Calculations on ZrAuCu4 [F-43m] (+1.6% biaxial strain in the (111) plane, other dimensions held) with PBEsol yield a density of states within about 0.2 eV of the Fermi level of 0.561 states/eV per atom, an energy relative to the unstrained cell of 8.299 meV/atom and a mean in-plane stress, positive in tension of 5.811 GPa.